Task: estimate the HSE06 on r2SCAN+rVV10 geometries result for polar orthorhombic (Pca21) HfO2 with Er on 6.25% of the cation sites and compensating vacancies on 1.56% of the O sites ((001) film at 0% biaxial strain, one quasi-random Hf30Er2O63 cell) (remark: not checked against measurements; 4f levels left out).
Answer: computed electronic band gap (counting any defect levels) 4.94 eV

Q: What does DD-RSH-CAM give for Li-site Ru (Ru_Li) in LiNbO3-type LiTaO3?
A: The emission linewidth at 300 K for electron capture by the +3 charge state is 0.71 eV.

Task: estimate the r2SCAN+rVV10 result for an O atom (bonded to C, and to In of the surface; accepting an H bond from O) of intact adsorbed acetylacetone (enol) on pristine InP (110) facet (θ = 0.68 nm⁻²).
Answer: d(O–C) 1.27 Å, d(O–In_surf) 2.31 Å, length of the hydrogen bond accepted from oxygen, measured between H and the acceptor 1.52 Å and height above the topmost non-hydrogen atom of the adsorbate-free surface 1.2 Å

Q: What does rev-vdW-DF2 give for the activated complex for nitrogen diffusion into the silicon-terminated (111) face of NiSi2 (2.0 × 10¹⁴ N atoms/cm², between the preferred subsurface site in the top 2.58 Å and the preferred site 2.58–5.16 Å deep)?
A: The N height above the topmost atoms of the clean surface is -1.99 Å, the shortest d(N–Si) is 1.73 Å, the shortest d(N–Ni) is 2.10 Å and the Bader charge on N is -2.02 e.

Q: What does r2SCAN+rVV10 give for tetragonal (P42/nmc) Hf0.5Zr0.5O2 with Gd on 6.25% of the cation sites and compensating vacancies on 1.56% of the O sites (clamped to the polar phase's (001) plane at -3% biaxial strain, in its own lowest orientation, one quasi-random Hf15Zr15Gd2O63 cell)?
A: The average volume per cation is 32.77 Å³ and the mean biaxial stress (tension positive) is -9.7 GPa.

Q: What does rev-vdW-DF2 on r2SCAN+rVV10 geometries give for one CO molecule in organosilicate glass (SiCOH) with two methyl groups to three Si (modelled as Si27C18O45H54) (at one cell's lowest site, centred 2.51 Å from the nearest atom of the undisturbed glass, closest contact O to H 2.55 Å) (remark: not checked against measurements; the glass is a bond-switching model)?
A: The insertion energy (from the gas phase, negative when bound) is -0.16 eV.

Task: estimate the r2SCAN meta-GGA result for an In atom (bonded to 6 O; 2.60 Å from the defect) at interstitial H (charge -1; as a hydroxyl; nearest metals Ga at 2.4 Å, In at 2.6 Å, Ga at 2.6 Å, In at 3.0 Å and Zn at 3.1 Å) in amorphous 2:3:1 indium-gallium-zinc oxide (remark: not checked against measurements; a learned potential made the glass; metals trap two of the electrons, and in HSE06 such forms are almost never as stable as charge +1; without the cell's charged background, about 0.2 eV higher per unit of positive charge; with the core hole its sign may differ).
Answer: initial-state ΔBE(In 1s) vs. the In mean in the defect-free film -0.45 eV and initial-state indium 1s core-electron binding energy minus that of the same atom without the defect 0.23 eV

Q: What does optB88-vdW//rev-vdW-DF2 give for AlH3(N(CH3)3)(ads) → AlH2(N(CH3)3)(ads) + H(ads) on NiAl(110) (Al/Ni-terminated) (remark: the same calculation in rev-vdW-DF2 missed its lab check)?
A: The activation barrier relative to the adsorbed reactant is 0.12 eV and the transition-state energy relative to the gas-phase reactant is -1.71 eV.

Q: What does r2SCAN meta-GGA give for O at the Al(111)/TiN(111) coincidence interface with Ti-terminated TiN (1 solute per 0.90 nm², 13:12 surface unit cell match, twist angle 16.1°, TiN strain -1.7% and -1.7%) (remark: not checked against measurements; an idealized interface, with no sites tried inside the TiN; the fracture surfaces are metastable; the conductor would break within itself first)?
A: The energy to move a solute from an interstitial site in bulk Al to the TiN fracture surface (negative if bound) is -1.96 eV.

Task: estimate the HISS result for a Si dangling bond (backed by three O) near the interface of nitrided SiO2 on Si0.75Ge0.25(110) strained to Si (6.1 Å into the amorphous SiO2 from interface 1) (remark: one site in one model; the same calculation in HSE06 missed its lab check).
Answer: trap energy ET − EV for the +1/0 transition, with respect to the Si0.75Ge0.25 valence band 0.30 eV

Q: What does r2SCAN + Boltzmann transport with a constant mean free path give for LaRu3B2 (P6/mmm) (r2SCAN structure) (remark: this method missed its lab check; the bands' parts of the mean Hall coefficient nearly cancel, so unequal scattering could change even its sign)?
A: The 1/(e·abs(mean RH)) at 295 K is 8.14 ×10²² cm⁻³ and the μ_Hall/ℓ (T = 295 K, MFP ℓ in nm) is 0.722 cm²/Vs.

Task: estimate the r2SCAN meta-GGA result for a Ga atom (bonded to 4 O; 3.96 Å from the defect) at interstitial H (charge -1; as H on metal; nearest metals Ga at 1.6 Å, Ga at 2.4 Å, In at 2.4 Å, Zn at 2.5 Å and Zn at 3.2 Å) in amorphous 1:1:2 indium-gallium-zinc oxide (remark: not checked against measurements; a learned potential made the glass; usually not the lowest form at this charge; without the cell's charged background, about 0.2 eV higher per unit of positive charge; with the core hole its sign may differ).
Answer: initial-state ΔBE(Ga 1s) vs. the Ga mean in the defect-free film -0.24 eV and initial-state gallium 1s core-electron binding energy minus that of the same atom without the defect -0.06 eV

Task: estimate the LAK on r2SCAN geometries result for an O atom (bonded to 4 Zn; 3.30 Å from the defect) at an O vacancy (charge +2; the missing O was bonded to 1 Ga and 3 Zn; nearest metals Ga at 2.1 Å, Zn at 2.4 Å, Zn at 2.4 Å, Zn at 2.6 Å and Zn at 2.9 Å) in amorphous 1:3:6 indium-gallium-zinc oxide (remark: such values missed their lab check; a learned potential made the glass; includes a lasting rearrangement of the glass).
Answer: C_Q (e²qQ/h) of ¹⁷O 1.06 MHz

Task: estimate the transition-state theory on optB88-vdW//r2SCAN+rVV10 result for MoO2Br2 adsorbed on a full inhibitor layer of (dimethylamino)trimethylsilane (bound by SiMe3(NMe2) + H* → SiC3H9* + C2H7N; 2.7 per nm²), less one molecule per cell, on amorphous Al2O3 with 7.2 OH/nm² (surface cell area 1.11 nm²) (remark: not checked against measurements; one patch of a glass that a learned potential made; the slab has a lower form; with estimated vibrations).
Answer: kB T² d ln k_des/dT for molecular desorption at 400 °C 1.47 eV, lg(k_des/s⁻¹), molecular desorption, T = 250 °C 3.2, lg(k_des/s⁻¹), molecular desorption, T = 400 °C 6.4 and lg(k_des/s⁻¹), molecular desorption, T = 550 °C 8.4

Q: What does HISS + transition-state theory with r2SCAN prefactors give for an O vacancy in amorphous Ga-Zn oxide (Ga:Zn = 5:1) (174-atom sample no. 3) (remark: a learned potential made the glass; not checked against measurements; the highest saddle's energy is only estimated; corrected for the glass's own relaxation)?
A: The activation energy Ea for diffusion of the defect with charge +2 between 100 and 400 °C is 1.65 eV and the Arrhenius pre-exponential of the diffusivity as log10(D0 in cm²/s), q = +2, T = 100–400 °C is -0.5.

Q: What does DFT-LDA give for layered hexagonal (held flat) AlN with B on 8.33% of the cation sites (clamped to the wurtzite phase's (0001) plane at +1% biaxial strain, one quasi-random Al44B4N48 cell) (remark: not checked against measurements)?
A: The energy relative to the wurtzite film is 324.6 meV per formula unit.

Task: estimate the LAK on r2SCAN geometries result for an O atom (neighbours Ga at 1.82 Å (which has 3 O), Zn at 2.01 Å (5 O), In at 2.18 Å (6 O), Zn at 2.47 Å (5 O); 2.62 Å from the defect) at an O vacancy holding two H (charge +1; as one H on metal and a hydroxyl; the missing O was bonded to 2 Ga and 2 Zn; nearest metals Zn at 1.7 Å, Ga at 1.9 Å, Ga at 2.3 Å, Zn at 2.5 Å and Ga at 3.4 Å) in amorphous 1:3:2 indium-gallium-zinc oxide (remark: a learned potential made the glass; it may ionize in a larger cell; this form is never the stable one in HSE06).
Answer: s-projected atomic spin population (PAW sphere) 0.006 electrons and l = 1 projected spin population in the atom's PAW augmentation sphere 0.047 electrons

Task: estimate the HSE06-D3(BJ)//r2SCAN+rVV10 result for the reaction [C5H13O2Si]* + Ru(tmm)(CO)3 → [C5H13O2Si]Ru(tmm)(CO)2* + CO (Ru(tmm)(CO)3 = tricarbonyl(trimethylenemethane)ruthenium) at a full inhibitor layer of trimethoxy(propyl)silane (bound by Si(nPr)(OMe)3 + H* → SiC5H13O2* + CH4O; 2.3 per nm²) on hydroxylated monoclinic ZrO2(-111), with 4.5 bridging OH per nm² (1.33 nm² cell) (remark: not checked against measurements; from a constrained structure, not a true saddle).
Answer: energy of the transition state with respect to the separated reactants 4.09 eV and activation barrier from the adsorbed state 4.67 eV

Task: estimate the rev-vdW-DF2 result for an ordered monolayer of the sulfonic acid C12H26O3S (R-SO3H → RSO3* + ½ H2, R = dodecyl) on clean Cu(111) (coverage 4.55 molecules nm⁻², 1 per surface cell) (remark: not checked against measurements).
Answer: energy change per molecule on reaction of the gas with the uncoated surface (negative if energy is released) -1.91 eV, SAM formation energy per area vs the unfunctionalized surface and gas-phase precursor (favorable when negative) -8.7 eV/nm² and surface work function prior to functionalisation 5.08 eV

Q: What does optB88-vdW//rev-vdW-DF2 give for Sc(CH3NCH2)* on Al/Sc-terminated Al3Sc(111) (remark: the same calculation in rev-vdW-DF2 missed its lab check)?
A: The formation energy referenced to solid Sc and gas-phase CH4, NH3 and H2 is 0.99 eV.

Q: What does r2SCAN+rVV10//rev-vdW-DF2 give for the reaction Al(CH3CH(CH2)CH3)3Br* + TiBr3* → Al(CH3CH(CH2)CH3)2Br* + Ti(CH3CH(CH2)CH3)Br3* on Al-terminated Al3Ti(110) (remark: the same calculation in rev-vdW-DF2 missed its lab check; may include the slab's own magnetism; the program warned about an electronic state)?
A: The Ea relative to separately adsorbed reactants is 0.70 eV.

Task: estimate the transition-state theory on optB88-vdW//r2SCAN+rVV10 result for the reaction [C6H4N3]* + HfCp(NMe2)3 → NMe2* + [C6H4N3]Hf(C5H5)(NMe2)2 (HfCp(NMe2)3 = (cyclopentadienyl)tris(dimethylamido)hafnium) at a full inhibitor layer of benzotriazole (bound by benzotriazole + NH2* → C6H4N3* + NH3; 3.4 per nm²), less one molecule per cell, on amorphous Si3N4 surface with 4.3 NH2 nm⁻² and 4.3 NH nm⁻² (supercell area 1.16 nm², p_gas = 10 Pa) (remark: not checked against measurements; its edge-sharing tetrahedra may be unusually reactive; one patch of a glass that a learned potential made; the slab has a lower form; with estimated vibrations).
Answer: common logarithm of the net per-site reaction rate in s⁻¹ at 150 °C, competition from other reactions ignored -21.1, common logarithm of the net per-site reaction rate in s⁻¹ at 250 °C, competition from other reactions ignored -18.2 and common logarithm of the net per-site reaction rate in s⁻¹ at 350 °C, competition from other reactions ignored -16.3

Task: estimate the RPBE + transition-state theory with r2SCAN vibrations result for VSi2 (P6_222) (0.2 at.% V-rich) (remark: the same calculation in r2SCAN missed its lab check on diffusion in compounds; leaves out a mechanism that could be faster; a lower path may exist).
Answer: Arrhenius activation energy of the c-axis mass-transport diffusion coefficient of complete formula units (not a tracer coefficient) at 300 °C 5.20 eV, base-10 logarithm of the formula-unit diffusion coefficient for net, non-tracer transport parallel to c, in cm²/s, at 100 °C -70.4, base-10 logarithm of the formula-unit diffusion coefficient for net, non-tracer transport parallel to c, in cm²/s, at 300 °C -45.9 and base-10 logarithm of the formula-unit diffusion coefficient for net, non-tracer transport parallel to c, in cm²/s, at 400 °C -39.1

Q: What does ωB97M-V/C-PCM//B3LYP-D4 with no outer waters give for the reaction [Zr(O2)(OH)2(H2O)2] + H2O2 ⇌ [Zr(O2)2(H2O)4] in aqueous solution (ligand, in any protonation state: peroxide) (remark: not checked against measurements, and ωB97M-V/SMD's mean absolute error on binding constants is 8.1 log units)?
A: The logarithmic equilibrium constant log K at 25 °C is -1.3.

Task: estimate the transition-state theory on ωB97M(2)//PBE0-D3(BJ) result for the gas-phase reaction W(NEtMe)6 → W(NHMe)(NEtMe)5 + C2H4 (remark: not checked against measurements).
Answer: log10 k∞ (s⁻¹) at 200 °C -18.4, log10 k∞ (s⁻¹) at 300 °C -12.9 and log10 k∞ (s⁻¹) at 400 °C -9.0

Task: estimate the ωB97M-V/C-PCM//B3LYP-D4 result for the aqueous cleavage of the B-N bond of B(NH2)(OH)-NHB(NH2)2 (a cluster model of boron nitride) by HF with H3O⁺ (associative route in 1 M pre-associated etchant with 3 extra explicit solvent waters) (remark: this method missed its lab check; probably overstates the barrier, as another protonated group would leave first; rough, as its top isn't a saddle).
Answer: Δ‡G at 25 °C (greatest increase from the reactants or any preceding local minimum) 75.6 kJ mol⁻¹ and base-10 logarithm of the per-bond Eyring rate in s⁻¹ at 25 °C and a pre-associated etchant concentration of 1 mol L⁻¹ -0.5

Task: estimate the DFT-LDA result for tetragonal (P42/nmc) ZrO2 with Y on 6.25% of the cation sites and compensating vacancies on 1.56% of the O sites (clamped to the polar phase's (111) plane at +2% biaxial strain, in its own lowest orientation, one quasi-random Zr30Y2O63 cell) (remark: not checked against measurements).
Answer: direction-averaged optical permittivity 5.44

Task: estimate the DFT-LDA result for wurtzite-structure AlN with an overall cation-site Y fraction of 16.7% and the dopants placed only in every other basal plane (σ = 0, Al40Y8N48 supercell).
Answer: piezoelectrically stiffened longitudinal sound velocity along the c axis 9.21 km/s

Task: estimate the rev-vdW-DF2 result for the band of the Si-H stretch of SiH bonded to three C (one mode per cell) at the reacting site before the step SiH3(g) + H* → SiH4(g) (at a surface Si atom) on H-covered 4H-SiC(0001) (1.0 nm² surface cell).
Answer: bond length averaged over the stretching bonds 1.503 Å

Q: What does optB88-vdW//rev-vdW-DF2 give for the elementary step Al(CH3CH(CH2)CH3)2* + TiI4* → Al(CH3CH(CH2)CH3)2I* + TiI3* on γ-TiAl(110) with Al termination (remark: this method puts whole depositions too far uphill; an adsorbed state has a lower form, perhaps behind a barrier)?
A: The reaction energy at infinite separation of the adsorbed species is -1.28 eV.

Q: What does HSE06 on r2SCAN+rVV10 geometries give for Mg-substituted m-phase Hf0.5Zr0.5O2 (P21/c) with a Mg cation fraction of 3.12% and a compensating O-vacancy fraction of 1.56% (0% biaxial strain relative to the polar phase's (001) plane, lowest-energy orientation for this phase, one Zr16Hf15MgO63 SQS cell) (remark: not checked against measurements)?
A: The computed electronic band gap (counting any defect levels) is 5.45 eV.

Task: estimate the DFT-LDA result for wurtzite AlN with Ga on 16.7% of the cation sites and Gd on 16.7% of the cation sites (stress-free, one quasi-random Al32Ga8Gd8N48 cell) (remark: the same calculation in r2SCAN+rVV10 missed its lab check).
Answer: εxx^∞ (x ⊥ c) 5.44 and εzz^∞ (z ∥ c) 5.53